Compound	Space group	Case	Functional	Remark	ΔH$_{f}$ [eV atom⁻¹]	observed
ordered In$_{0.5}$Ga$_{0.5}$Te	P4/mmm, No. 123	-	GGA-PBEsol	-	-0.23	-
CaIn2SbP	P63mc	-	GGA-PBE	-	-0.48	-
MnRu$_{2}$Al	I4/mmm, No. 139	-	PET-OMat-S (machine-learned potential)	-	-0.40	-
CaCd$_{2}$Sb$_{2}$	P$\bar{3}$m1, No. 164	-	GGA-PBEsol	-	-0.45	-
InNbC$_{2}$	P3m1, No. 156	P3m1 order with 12% unlike pairs	GGA-PBE	doubtful: it includes the strain energy of another functional's geometry	0.59	-
NbN	P-62m	-	GGA-PBE	-	-1.18	NbN (hexagonal): formation enthalpy = -56.8 kcal/mol
Mn$_{6}$CuAl	P4/mmm, No. 123	-	GGA-PBEsol	doubtful	0.08	-
Sn$_{3}$Mo$_{3}$C$_{4}$Ge$_{2}$	P3m1, No. 156	-	rev-vdW-DF2	-	0.56	-
ordered ZnSe$_{0.5}$Te$_{0.5}$	P3m1, No. 156	-	revTPSS	-	-0.47	-
CdMnTe2	R3m	-	GGA-PBEsol	not the ground state; doubtful: it includes the strain energy of another functional's geometry	-0.12	-
ordered Sn$_{0.5}$Si$_{0.5}$O$_{2}$	P2, No. 3	-	SevenNet-0+D3(BJ) (machine-learned potential)	-	-2.11	-
HfWB	P3m1	-	WC	-	-0.23	-
InGaAlAs$_{3}$	Imm2, No. 44	-	PW91	doubtful: it includes the strain energy of another functional's geometry	-0.36	-
ordered InP$_{0.5}$As$_{0.5}$	Cm, No. 8	-	PET-OMat-S (machine-learned potential)	-	-0.23	-
ZnReN$_{2}$	P6$_{3}$/mmc, No. 194	-	DFT-LDA	doubtful: it includes the strain energy of another functional's geometry	-0.13	-
Al$_{3}$BN$_{4}$	Pm, No. 6	-	GGA-PBEsol	-	-1.26	-